r2SCAN+rVV10 predicts that BF3 on fluorinated α-Al2O3(0001) with 15.3 bridging F/nm² (coverage 0.73 per nm², intact) (remark: not checked against measurements) has an E_slab+ads − E_slab − E_ads,free of -0.26 eV.